First-principles data

Within DFT-LDA, a neutral Ag-on-Cu antisite (site 2 of 2) in AgCu2BiF8 (I-4) (24-atom cell, from the pure elements) (remark: doubtful: it includes the strain energy of another functional's geometry) is found to have a ΔEf of 0.3 eV.
A neutral vacant rhodium site (VRh) in ScHfIrRh (F-43m, #216) (relative to the pure elements, supercell of 32 atoms) was studied in r²SCAN, where its ΔEf equals 1.4 eV.